Simulation summary

compound	space group	theory	computed minimum direct band gap [eV]
InAlO3	#155	DFT (PBEsol)	2.814